DFT results

rock-salt ZrN in Fm-3m, #225 was studied in PET-OMAD-S (machine-learned potential), where its bulk modulus equals 240 GPa. When it is measured, the bulk modulus is 248 GPa.